LiCa3VO5 (C2) | r2SCAN+U (remark: the magnetic order is undecided) | magnetic moment 0.2 Bohr magnetons per atom
K2Fe3CuAs4 (Ibam) | r2SCAN+rVV10 | D_calc 4.83 g/cm3 | decomposition energy (negative if stable) -19 meV/atom | cohesive energy 3.65 eV per atom | N(EF) 0.21 per eV per atom
EuHfN2 (R-3m) | r2SCAN | magnetic moment 0.0 Bohr magnetons per atom
Ru2HfGe (Fm-3m) | PBE | calculated bandgap energy 0.0 eV
SrCuF4 (I4/mcm) | PBEsol | magnetic moment 0.0 Bohr magnetons per atom
CaLa2SnO6 (P2_1/c) | PBE | D_calc 6.02 g/cm3 | decomposition energy (negative if stable) 10 meV/atom | cohesive energy 6.06 eV per atom
Cs7Na5Ce4F24 (R3m) | r2SCAN+U | heat of formation -3.5 eV per atom
Zr2Ni12P7 (P-6) | r2SCAN | D_calc 7.42 g/cm3 | decomposition energy (negative if stable) 1 meV/atom | cohesive energy 5.11 eV per atom | N(EF) 0.35 per eV per atom
LaCrSbO6 (C2) | r2SCAN+U | D_calc 5.65 g/cm3 | decomposition energy (negative if stable) 22 meV/atom
LiNiI3 (P6_322) | r2SCAN+rVV10 | calculated direct gap Eg^dir 1.50 eV
ReCl4 (P2/m) | r2SCAN+rVV10 | heat of formation -0.8 eV per atom
AgF (P63/mmc) | r2SCAN+rVV10 | magnetic moment 0.0 Bohr magnetons per atom
EuBiO2I (Cmcm) | PBE | maximum local magnetic moment 6.60 μB | magnetization 0.70 T | abs(P(EF)) 86 % | E(lowest non-FM order) − E(FM) 2 meV per magnetic atom
Mn5Fe2ZnC2 (Immm) | r2SCAN | maximum local magnetic moment 3.16 μB | magnetization 2.05 T | abs(P(EF)) 36 % | E(lowest non-FM order) − E(FM) 5 meV per magnetic atom
chalcopyrite-type LiPN2 | r2SCAN+rVV10 | shear modulus μ 107 GPa | Young's modulus (Y) 259 GPa
PbCrO3 (Imma) | r2SCAN+rVV10 | heat of formation -1.8 eV per atom
Li4BiSe2I3 (R3m) | r2SCAN+D4 | heat of formation -1.1 eV per atom
La2MoO6 (P-3) | r2SCAN | magnetic moment 0.0 Bohr magnetons per atom
Zr2Ir5AlB2 (P4/mbm) | r2SCAN | volume per atom 14 Å³/atom
MgMnSe2 (I-42d) | HSE06 | calculated direct gap Eg^dir 3.49 eV
K4ScCr2F12 (Fdd2) | r2SCAN+U | decomposition energy (negative if stable) 38 meV/atom
CrS (C2/c) | r2SCAN linear response, mean field | molecular-field Néel point from a linear-response calculation 640 K
Mn2O3 (C2/c) | HSE06 | heat of formation -1.9 eV per atom; vs experiment: Mn2O3 (phase not stated): formation enthalpy -959.8 kJ/mol (298 K)
KCuMoS4 (I-4) | an optimally tuned hybrid (PBE-based, with a spin-orbit correction) | calculated Eg,dir − Eg,fund (OT hybrid functional) 0.56 eV